| formula | space group | lab value | theory | formation energy from the elements [eV per atom] |
|---|---|---|---|---|
| Ca2PF | Pmmn | - | DFT-r2SCAN | -2.41 |
| orthorhombic K2Pd3Se4 | Fddd | - | r2SCAN+rVV10 | -0.79 |
| monoclinic Al2Se2S | Cc | - | DFT-r2SCAN | -1.08 |
| orthorhombic Fe2Sc2S5 | Cmc2_1 | - | DFT-r2SCAN | -1.28 |
| triclinic Li5Ti8O16 | P1 | - | r2SCAN+rVV10 | -3.08 |
| hexagonal NdPt2B | P6_222 | - | DFT-r2SCAN | -1.03 |
| monoclinic Bi6TiO8(PO4)2 | C2 | - | DFT-HSE06 | -1.80 |
| B19 MgCd | - | formation enthalpy -16.3 kJ/mol for MgCd (B19) | DFT-r2SCAN | -0.11 |
| BaSrSmSbO6 | F-43m | - | DFT-r2SCAN | -2.85 |
| rhombohedral Gd3InO6 | R-3 | - | r2SCAN+rVV10 | -3.30 |
| A15 Mo3Sn | Pm-3n | - | DFT-r2SCAN | 0.06 |
| Tl12Sb | Im-3 | - | DFT-r2SCAN | 0.01 |
| triclinic CaLaFeSbO6 | P1 | - | r2SCAN+U | -2.62 |
| monoclinic mercuric tungstate | C2/c | formation enthalpy -937 kJ/mol (298 K) | r2SCANh | -1.68 |
| K2PdAs2 | Cmcm | - | DFT-r2SCAN | -0.63 |
| cubic MgTaRu2 | Fm-3m | - | DFT-r2SCAN | -0.39 |